## a-In-Ga-O (cation ratio In:Ga = 2:1), Ga atom (bonded to 4 O at 1.83 to 1.92 Å), defect-free, quenched sample 1
HSE06 on r2SCAN geometries results
remark: such values missed their lab check; a learned potential made the glass
C_Q (e²qQ/h) of ⁷¹Ga: 15.9 MHz

## reaction 1/2 RuSi(s) + SiHCl3(g) → 1/4 Ru2Si3(s) + 3/4 SiCl4(g) + 1/2 H2(g)
r2SCAN+rVV10//rev-vdW-DF2 results
remark: not checked against measurements
reaction energy without zero-point or thermal corrections: -0.12 eV
reaction Gibbs energy at 200 °C with all gaseous species at partial pressures of 1 bar: -0.19 eV
reaction Gibbs energy at 300 °C with all gaseous species at partial pressures of 1 bar: -0.20 eV
reaction Gibbs energy at 400 °C with all gaseous species at partial pressures of 1 bar: -0.21 eV

## NiAl (Pm-3m, no. 221), step (edge ∥ [011]) on the (100) surface (Al termination), unreconstructed, one layer high, from the vicinal (3 -1 1) surface with terraces 6.1 Å wide, lowest-energy edge termination in PBEsol at midway chemical potentials, whose least coordinated atom is Al with 7 neighbours, with 1 fewer Al atom per period than the crystal and its terraces would have, for the Al atom with 12 neighbours within 2.98 Å
DFT-PBEsol results
outward relaxation perpendicular to the vicinal surface relative to the bulk-terminated position: 0.12 angstrom
mean bond-length relaxation (d − d_bulk)/d_bulk: 0.4 %

## B2 RuAl, Cr-for-Ru substitution
DFT-PBEsol results
remark: not checked against measurements
defect relaxation volume: 1.0 Å³
site-projected magnetic moment at the solute, μ_solute: 2.5 μ_B
difference in total spin moment between the defective and perfect supercells, M(defect) − M(perfect): 2.1 μ_B
dE_f/dε for biaxial strain in the (001) plane, tension positive: -14 meV/%
formation energy change per unit tensile strain under [100] uniaxial stress: -5 meV/%

## the gas-phase reaction TiCpCl3 → TiCl3 + Cp
r2SCAN-D4//PBE0-D3(BJ) results
remark: not checked against measurements
ΔH_diss(298 K) of the bond: 314.2 kJ mol⁻¹

## gaseous GaHBr2⁻, doublet, anion of: dibromohydridogallium
ωB97X-D3(BJ) results
zero-point vibrational energy: 0.208 eV

## breakup of the free negative ion Te(SH)⁻ into SH and a singly charged tellurium anion
ωB97M-V//ωB97X-D3(BJ) results
remark: not checked against measurements
dissociation energy (T = 0 K): 2.36 eV

## W_Ga+F near the a-SiO2/a-InGaZnO4 interface (model 2), 2.5 Å into the amorphous InGaZnO4 from interface 1
DFT-HSE06 results
remark: one site in one model; shallow levels aren't counted; includes a wider rearrangement of the stack
lowest-formation-energy charge state with the Fermi level at the valence band edge of amorphous InGaZnO4: 2 e
equilibrium defect charge in the n-type limit, EF = EC of amorphous InGaZnO4: 1 e

## layered hexagonal (held flat) GaN with B on 12.5% of the cation sites, stress-free, one quasi-random Ga42B6N48 cell
r2SCAN+rVV10 results
unit-cell volume per cation site: 21.94 Å³
ratio of the c to the a lattice parameter: 1.600

## cleavage by aqueous HBr of the Ti–N bond in a Ti(OH)3-NHTi(OH)3 cluster modeling the oxidized surface of titanium nitride, 3 further explicit waters, etchant at 1 mol/L, its parts already together, a path on which the metal first binds the new group
LC-ωPBE-D3(BJ)/SMD//B3LYP-D4 results
remark: this method missed its lab check; the metal has fewer neighbors than in many solids, so may react far more easily than its film; the metal may hold too few waters; ωB97M-V's barriers on metals are below measured ones; forms with a further bridge, which can be much lower, were left out
Gibbs free energy barrier at 25 °C (largest rise from the reactants or any preceding minimum): 36.5 kJ mol⁻¹
decadic logarithm of the Eyring–Polanyi rate per bond in s⁻¹ at 25 °C with the pre-formed etchant complex at 1 mol dm⁻³: 6.4

## a-SiO2 (4.1 OH/nm²), band of the symmetric C-H stretch of CH3 bonded to Si (2 modes per cell) at the reacting site before the step O-H* + O-SiMe2(NMe2)* → (O)2SiMe2* + HNMe2 (earlier: SiMe2(NMe2)2 binds at O-H and loses NMe2 as HNMe2), 1.5 nm² cell
DFT-PBEsol results
remark: not checked against measurements; one small patch, and a learned potential made the glass
IIR per cell (E ⊥ surface): 0.5 km/mol

## the reaction CHCHC(C)O* → CCHC(C)O* + H* on Mo(321)
rev-vdW-DF2 results
remark: not checked against measurements
ΔE of reaction with adsorbates at infinite separation: -0.33 eV